Computed values

compound  space group  case  method  result
(110) Pt₃PdGe₂ surface  Pmc2₁  9.9 Å film  optB88-vdW  DOS within ~0.2 eV of EF 0.359 states/eV per atom
(11-20) In₆MgCa₂ surface  P-3m1  9.6 Å film  r²SCAN  DOS within ~0.2 eV of EF 0.519 states/eV per atom
(101) AgTaHf surface  P4/nmm  12.8 Å film  r²SCAN+D3(BJ)  surface energy per unit area 2.49 J m⁻²
Ga₂Mo₂C  P6₃/mmc  -  r²SCAN  DOS within ~0.4 eV of EF 0.400 states/eV per atom
ScRh2Pt2In3  Cm  -  r²SCAN  calculated band gap Eg 0.00 eV
Sn₃Ti₂SSe₉  P1  neutral Se vacancy (V_Se) (site 7 of 9), 30-atom cell  HSE06+D3(BJ)  DOS within ~0.4 eV of EF 0.129 states/eV per atom
Ag₃Pt₂  R-3m  -  optB88-vdW  DOS within ~0.2 eV of EF 0.380 states/eV per atom
Sc6ON4  C2/m  -  r²SCAN  transverse elastic wave velocity in the polycrystal 5.625 km/s; Debye temperature derived from elastic moduli 797.5 K